Calculated properties

Ti4AuInN2 (space group P-6m2) by r²SCAN+SOC => N(E) within ~0.2 eV of E<sub>F</sub> 0.515 states/eV per atom
CuNb2S5O (space group P1), +4.5% uniaxial strain along [010] by HSE12s => N(E) within ~0.2 eV of E<sub>F</sub> 0.230 states/eV per atom, energy difference ΔE with respect to the unstrained lattice 6.605 meV/atom, uniaxial stress (tension positive) 2.171 GPa
CuNiSb (space group P4/nmm), on the lattice of RhNiSb by LDA (VWN) => N(E) within ~0.2 eV of E<sub>F</sub> 0.648 states/eV per atom
HfIrAg<sub>2</sub> (space group P4/mmm) by rSCAN => N(E) within ~0.2 eV of E<sub>F</sub> 0.748 states/eV per atom, avg. Fermi velocity v<sub>F</sub> 3.651 10⁵ m/s
corundum vanadium(III) oxide, ε<sub>biax</sub> = -3% in the (10-10) plane, all other strains zero by DFT (r2SCAN) => N(E) within ~0.2 eV of E<sub>F</sub> 0.428 states/eV per atom, spin polarization near E<sub>F</sub> 99.93 %, max. atomic spin moment m<sub>s</sub> 1.614 Bohr magnetons [observed: unstrained V2O3 (R-3c): ordered moment 1.2 μB (for V)]
SrRuO3 (space group I4/mcm), -1% biaxial strain in the (110) plane by DFT (LDA) => N(E) within ~0.2 eV of E<sub>F</sub> 0.715 states/eV per atom, spin polarization near E<sub>F</sub> -10.49 %, max. atomic spin moment m<sub>s</sub> 0.831 Bohr magnetons [observed: unstrained SrRuO3 (perovskite, Pnma): ordered moment 1.4 μB (for Ru, neutron diffraction)]
CdCu (space group P-6m2) by hybrid DFT (HSE06) => N(E) within ~0.2 eV of E<sub>F</sub> 0.261 states/eV per atom, avg. Fermi velocity v<sub>F</sub> 14.14 10⁵ m/s
TaMoSi (space group P-62m) by AM05 => N(E) within ~0.2 eV of E<sub>F</sub> 0.352 states/eV per atom
beta-tin (space group I4<sub>1</sub>/amd), -1.2% [100] uniaxial strain by DFT (r2SCAN) => N(E) within ~0.2 eV of E<sub>F</sub> 0.437 states/eV per atom, avg. Fermi velocity v<sub>F</sub> 13.30 10⁵ m/s, ħω_p (directional average) 9.066 eV, bulk resistivity × MFP, directional mean 8.713 10⁻¹⁶ Ω m², uniaxial stress (tension positive) -0.326 GPa
In4GaAsSb4 (space group R3m), at 3 GPa by BLYP => N(E) within ~0.2 eV of E<sub>F</sub> 0.044 states/eV per atom
Gd<sub>3</sub>ScC (space group Pm-3m) by TM => N(E) within ~0.2 eV of E<sub>F</sub> 1.258 states/eV per atom, spin polarization near E<sub>F</sub> 20.55 %, max. atomic spin moment m<sub>s</sub> 6.945 Bohr magnetons
Ta<sub>3</sub>TiRh<sub>4</sub> (space group I4/mmm) by MS1 => N(E) within ~0.2 eV of E<sub>F</sub> 0.838 states/eV per atom
RhIrAl<sub>2</sub> (space group Fm-3m) by DFT-PBEsol => N(E) within ~0.2 eV of E<sub>F</sub> 0.332 states/eV per atom, avg. Fermi velocity v<sub>F</sub> 4.451 10⁵ m/s, G<sub>H</sub> 98.90 GPa, Hill-averaged Young's modulus 259.4 GPa, single-crystal elastic constant C11 318.4 GPa, single-crystal elastic constant C12 185.1 GPa
Pb<sub>4</sub>SiGe<sub>3</sub> (space group P3m1) by DFT-PBEsol => N(E) within ~0.2 eV of E<sub>F</sub> 0.193 states/eV per atom
Zr<sub>4</sub>C<sub>5</sub> (space group I4/m) by DFT-PBEsol => N(E) within ~0.2 eV of E<sub>F</sub> 0.435 states/eV per atom, G<sub>H</sub> 83.72 GPa, Hill-averaged Young's modulus 216.7 GPa, single-crystal elastic constant C11 274.1 GPa, single-crystal elastic constant C12 108.8 GPa, single-crystal elastic constant C13 113.2 GPa
NbRu<sub>4</sub>Mo (space group P-6m2), lattice fixed to that of NbW<sub>4</sub>Mo by HISS => N(E) within ~0.2 eV of E<sub>F</sub> 0.252 states/eV per atom
VMo (space group P4/nmm) by optPBE-vdW => N(E) within ~0.2 eV of E<sub>F</sub> 0.758 states/eV per atom, avg. Fermi velocity v<sub>F</sub> 5.533 10⁵ m/s
CaAuGa<sub>6</sub> (space group P4/mmm) by PBEsol+SOC => N(E) within ~0.2 eV of E<sub>F</sub> 0.265 states/eV per atom
LaCo<sub>2</sub>Ga<sub>2</sub>B (space group P4/mmm) by r²SCAN+SOC => N(E) within ~0.2 eV of E<sub>F</sub> 0.406 states/eV per atom, max. atomic spin moment m<sub>s</sub> 0.909 Bohr magnetons, largest absolute orbital contribution to an atom's magnetic moment 0.027 Bohr magnetons
Co3Si2 (space group R-3m), on the lattice of Co3Ge2 by hybrid DFT (HSE06) => N(E) within ~0.2 eV of E<sub>F</sub> 0.436 states/eV per atom, spin polarization near E<sub>F</sub> -33.12 %, max. atomic spin moment m<sub>s</sub> 1.891 Bohr magnetons
In<sub>3</sub>AlN<sub>3</sub>As (space group P3m1) by LAK => N(E) within ~0.2 eV of E<sub>F</sub> 0.061 states/eV per atom
BaPtZn (space group P6<sub>3</sub>/mmc), uniaxial strain ∥ [11-20]: +2%, transverse dimensions constant by OFR2 => N(E) within ~0.2 eV of E<sub>F</sub> 0.424 states/eV per atom
TiNbGe (space group Ima2) by optB86b-vdW => N(E) within ~0.2 eV of E<sub>F</sub> 0.662 states/eV per atom
A15 V3Ga (space group Pm-3n) by hybrid DFT (HSE06) => N(E) within ~0.2 eV of E<sub>F</sub> 1.192 states/eV per atom